r²SCAN+SOC predicts that Ca4SnP (P4/mmm) has an electronic DOS in a window of about ±0.4 eV centered on the Fermi energy of 0.355 states/eV per atom.
r²SCAN+SOC gives Ge3La2Rh4Zn (No. 115) an electronic DOS in a window of about ±0.4 eV centered on the Fermi energy of 0.579 states/eV per atom.